{"formula": "V10BaS16", "sg": "P-1, no. 2", "xc": "r²SCAN", "average partial charge on barium by Bader partitioning [e]": 1.59, "average partial charge on vanadium by Bader partitioning [e]": 1.50, "average partial charge on sulfur by Bader partitioning [e]": -1.04}
{"formula": "CsNO2", "sg": "P3121, no. 152", "xc": "r²SCAN", "average partial charge on cesium by Bader partitioning [e]": 0.90, "average partial charge on nitrogen by Bader partitioning [e]": 0.46, "average partial charge on oxygen by Bader partitioning [e]": -0.68}